Simulation summary

We ran revPBE on the (11-20) surface of NaKCl2 (R-3m) (4.3 Å film) and found that its ionization potential (IP) is 6.04 eV. We ran LAK on Li4SiO4 (Cmcm) and found that its E_f is -2.59 eV/atom. Experiment gives Li4SiO4 (P21/m) a formation enthalpy of -552.5 kcal/mol (298 K, crystalline, from the elements).